DFT results

GeVS2 (P63/mmc)
functional: DFT (r2SCAN)
principal EFG component Vzz at the Ge site: 6.21 ×10²¹ V/m²
η of the EFG at Ge: 0.00
Ge quadrupolar coupling magnitude: 29.4 MHz
highest NQR transition frequency for Ge: 4.90 MHz
principal EFG component Vzz at the V site: -3.44 ×10²¹ V/m²
η of the EFG at V: 0.00

Y3CuGa3Si2 (P-62m)
functional: DFT (r2SCAN)
principal EFG component Vzz at the Ga site: -4.02 ×10²¹ V/m²
η of the EFG at Ga: 0.56
Ga quadrupolar coupling magnitude: 16.6 MHz
highest NQR transition frequency for Ga: 8.74 MHz
principal EFG component Vzz at the Si site: -4.35 ×10²¹ V/m²
η of the EFG at Si: 0.00

CsNpSe2 (P63/mmc)
functional: r²SCAN+rVV10
principal EFG component Vzz at the Cs site: -13.6 ×10²¹ V/m²
η of the EFG at Cs: 0.01
Cs quadrupolar coupling magnitude: 1.13 MHz
highest NQR transition frequency for Cs: 0.241 MHz
principal EFG component Vzz at the Se site: -0.35 ×10²¹ V/m²
η of the EFG at Se: 0.30

Ti8CN4 (R-3m)
functional: DFT (r2SCAN)
principal EFG component Vzz at the C site: -0.68 ×10²¹ V/m²
η of the EFG at C: 0.00

Ba4RhAg (C2/c)
functional: DFT (r2SCAN)
principal EFG component Vzz at the Rh site: -9.77 ×10²¹ V/m²
η of the EFG at Rh: 0.68
principal EFG component Vzz at the Ag site: -1.15 ×10²¹ V/m²
η of the EFG at Ag: 0.91

V2Fe3Ge (P63/mmc)
functional: DFT (r2SCAN)
principal EFG component Vzz at the Ge site: -7.15 ×10²¹ V/m²
η of the EFG at Ge: 0.00
Ge quadrupolar coupling magnitude: 33.9 MHz
highest NQR transition frequency for Ge: 5.65 MHz

Na2SiH6 (Fm-3m)
functional: DFT (r2SCAN)
principal EFG component Vzz at the Na site: 0.00 ×10²¹ V/m²
principal EFG component Vzz at the Si site: 0.00 ×10²¹ V/m²
principal EFG component Vzz at the H site: 0.77 ×10²¹ V/m²
η of the EFG at H: 0.00
H quadrupolar coupling magnitude: 0.054 MHz
highest NQR transition frequency for H: 0.040 MHz

ordered Ba0.25Sr0.75 (Pmmm)
functional: DFT (r2SCAN)
principal EFG component Vzz at the Ba site: 2.09 ×10²¹ V/m²
η of the EFG at Ba: 0.03
Ba quadrupolar coupling magnitude: 11.9 MHz
highest NQR transition frequency for Ba: 5.95 MHz

CaNiIn4 (Cmcm)
functional: DFT (r2SCAN)
principal EFG component Vzz at the Ca site: 1.68 ×10²¹ V/m²
η of the EFG at Ca: 0.02
Ca quadrupolar coupling magnitude: 1.66 MHz
highest NQR transition frequency for Ca: 0.355 MHz
principal EFG component Vzz at the Ni site: -1.20 ×10²¹ V/m²
η of the EFG at Ni: 0.38

YScO3 (P63cm)
functional: DFT (r2SCAN)
principal EFG component Vzz at the Sc site: -7.47 ×10²¹ V/m²
η of the EFG at Sc: 0.01
Sc quadrupolar coupling magnitude: 39.8 MHz
highest NQR transition frequency for Sc: 8.52 MHz

ordered Hf0.5Zr1.5Sb (P-4m2)
functional: DFT (r2SCAN)
principal EFG component Vzz at the Hf site: 4.23 ×10²¹ V/m²
η of the EFG at Hf: 0.00
Hf quadrupolar coupling magnitude: 345 MHz
highest NQR transition frequency for Hf: 73.8 MHz
principal EFG component Vzz at the Sb site: -2.11 ×10²¹ V/m²
η of the EFG at Sb: 0.76

LaFeTh2N5 (I4/mcm)
functional: DFT (r2SCAN)
principal EFG component Vzz at the Th site: -30.9 ×10²¹ V/m²
η of the EFG at Th: 0.34
Th quadrupolar coupling magnitude: 2323 MHz
highest NQR transition frequency for Th: 682 MHz

V3AuC (Pm-3m)
functional: DFT (r2SCAN)
principal EFG component Vzz at the V site: -8.90 ×10²¹ V/m²
η of the EFG at V: 0.01
V quadrupolar coupling magnitude: 11.2 MHz
highest NQR transition frequency for V: 2.40 MHz
principal EFG component Vzz at the C site: 0.00 ×10²¹ V/m²

RbNaUBr6 (P-31c)
functional: r²SCAN+U
principal EFG component Vzz at the Rb site: -0.77 ×10²¹ V/m²
η of the EFG at Rb: 0.00
Rb quadrupolar coupling magnitude: 2.49 MHz
highest NQR transition frequency for Rb: 1.24 MHz
principal EFG component Vzz at the Na site: 0.067 ×10²¹ V/m²
η of the EFG at Na: 0.00

Tl3Y2AcSe6 (C2/m)
functional: r²SCAN+rVV10
principal EFG component Vzz at the Y site: 0.76 ×10²¹ V/m²
η of the EFG at Y: 0.53
principal EFG component Vzz at the Ac site: 12.1 ×10²¹ V/m²
η of the EFG at Ac: 0.31

Cs2PbZr3O8 (R3m)
functional: DFT (r2SCAN)
principal EFG component Vzz at the Pb site: -20.0 ×10²¹ V/m²
η of the EFG at Pb: 0.00
principal EFG component Vzz at the Zr site: 11.4 ×10²¹ V/m²
η of the EFG at Zr: 0.39
Zr quadrupolar coupling magnitude: 48.4 MHz
highest NQR transition frequency for Zr: 14.1 MHz

CuGaSeS (I212121)
functional: DFT (r2SCAN)
principal EFG component Vzz at the Cu site: -1.61 ×10²¹ V/m²
η of the EFG at Cu: 0.09
Cu quadrupolar coupling magnitude: 8.57 MHz
highest NQR transition frequency for Cu: 4.29 MHz
principal EFG component Vzz at the Ga site: 0.54 ×10²¹ V/m²
η of the EFG at Ga: 0.23

C14H14Cl2Sn (C2/c)
functional: r²SCAN+rVV10
principal EFG component Vzz at the Sn site: -39.4 ×10²¹ V/m²
η of the EFG at Sn: 0.29
principal EFG component Vzz at the Cl site: 16.0 ×10²¹ V/m²
η of the EFG at Cl: 0.22
Cl quadrupolar coupling magnitude: 31.7 MHz
highest NQR transition frequency for Cl: 16.0 MHz

CuZr2Se4 (Fd-3m)
functional: DFT (r2SCAN)
principal EFG component Vzz at the Cu site: 0.00 ×10²¹ V/m²
principal EFG component Vzz at the Zr site: 2.38 ×10²¹ V/m²
η of the EFG at Zr: 0.00
Zr quadrupolar coupling magnitude: 10.1 MHz
highest NQR transition frequency for Zr: 3.03 MHz
principal EFG component Vzz at the Se site: 5.00 ×10²¹ V/m²

Na4YPu3S8 (R-3m)
functional: DFT (r2SCAN)
principal EFG component Vzz at the Y site: 1.58 ×10²¹ V/m²
η of the EFG at Y: 0.00

La2Y2Si2O (I4/mmm)
functional: DFT (r2SCAN)
principal EFG component Vzz at the Si site: -0.82 ×10²¹ V/m²
η of the EFG at Si: 0.00
principal EFG component Vzz at the O site: 3.50 ×10²¹ V/m²
η of the EFG at O: 0.00
O quadrupolar coupling magnitude: 2.17 MHz
highest NQR transition frequency for O: 0.650 MHz

Sc4AuGaC2 (P-6m2)
functional: DFT (r2SCAN)
principal EFG component Vzz at the Ga site: -19.5 ×10²¹ V/m²
η of the EFG at Ga: 0.00
Ga quadrupolar coupling magnitude: 80.8 MHz
highest NQR transition frequency for Ga: 40.4 MHz
principal EFG component Vzz at the C site: 0.61 ×10²¹ V/m²
η of the EFG at C: 0.00

D019 MoRh3 (P63/mmc)
functional: DFT (r2SCAN)
principal EFG component Vzz at the Mo site: -2.31 ×10²¹ V/m²
η of the EFG at Mo: 0.00
Mo quadrupolar coupling magnitude: 1.23 MHz
highest NQR transition frequency for Mo: 0.369 MHz
principal EFG component Vzz at the Rh site: 1.51 ×10²¹ V/m²
η of the EFG at Rh: 0.45

VSnSb (Fddd)
functional: DFT (r2SCAN)
principal EFG component Vzz at the Sb site: -22.9 ×10²¹ V/m²
η of the EFG at Sb: 0.38
Sb quadrupolar coupling magnitude: 301 MHz
highest NQR transition frequency for Sb: 87.8 MHz

Sr2MgAu4Si3 (P-4m2)
functional: DFT (r2SCAN)
principal EFG component Vzz at the Sr site: 2.42 ×10²¹ V/m²
η of the EFG at Sr: 0.19
Sr quadrupolar coupling magnitude: 17.8 MHz
highest NQR transition frequency for Sr: 2.96 MHz
principal EFG component Vzz at the Mg site: 0.47 ×10²¹ V/m²
η of the EFG at Mg: 0.00

Zr4CNS2 (P-3m1)
functional: DFT (r2SCAN)
principal EFG component Vzz at the S site: 2.92 ×10²¹ V/m²
η of the EFG at S: 0.00
S quadrupolar coupling magnitude: 4.90 MHz
highest NQR transition frequency for S: 2.45 MHz

ScCrNbO6 (P-31c)
functional: r²SCAN+U
principal EFG component Vzz at the O site: 3.89 ×10²¹ V/m²
η of the EFG at O: 0.33
O quadrupolar coupling magnitude: 2.40 MHz
highest NQR transition frequency for O: 0.707 MHz

RhGeRuO6 (P42nm)
functional: DFT (r2SCAN)
principal EFG component Vzz at the Rh site: -5.60 ×10²¹ V/m²
η of the EFG at Rh: 0.43
principal EFG component Vzz at the Ge site: 3.90 ×10²¹ V/m²
η of the EFG at Ge: 0.04
Ge quadrupolar coupling magnitude: 18.5 MHz
highest NQR transition frequency for Ge: 3.08 MHz

Sr2Au3Al (Fmmm)
functional: DFT (r2SCAN)
principal EFG component Vzz at the Al site: 3.97 ×10²¹ V/m²
η of the EFG at Al: 0.10
Al quadrupolar coupling magnitude: 14.1 MHz
highest NQR transition frequency for Al: 4.21 MHz

Ag2BiInS4 (Pmn21)
functional: r²SCAN+rVV10
principal EFG component Vzz at the In site: -6.20 ×10²¹ V/m²
η of the EFG at In: 0.62
In quadrupolar coupling magnitude: 116 MHz
highest NQR transition frequency for In: 18.7 MHz

Hf3Fe2In3 (P-62m)
functional: DFT (r2SCAN)
principal EFG component Vzz at the Hf site: 21.3 ×10²¹ V/m²
η of the EFG at Hf: 0.07
Hf quadrupolar coupling magnitude: 1732 MHz
highest NQR transition frequency for Hf: 371 MHz
principal EFG component Vzz at the Fe site: -3.83 ×10²¹ V/m²
η of the EFG at Fe: 0.00

Ag6GeO4(SeO4) (I41/amd)
functional: DFT (r2SCAN)
principal EFG component Vzz at the Ge site: 0.04 ×10²¹ V/m²
principal EFG component Vzz at the Se site: 0.87 ×10²¹ V/m²
η of the EFG at Se: 0.00